Calculated properties

formula; case; theory; remark; ionisation potential averaged over the two faces [eV]; electron affinity χ (two-surface average) [eV]
unsupported 3-cation-layer Hf0.5Zr0.5O2 (011) slab cleaved from the antipolar Pbca phase; indexed with a = 10.0 Å, b = 5.2 Å, c = 5.1 Å, alternating Hf/Zr layers, no adsorbates; one-shot HSE06 on r2SCAN+rVV10 orbitals and geometries; "not checked against measurements; the film left that phase as it relaxed, and what it became depends on the search; the k-mesh can miss a band edge"; 7.84; 2.48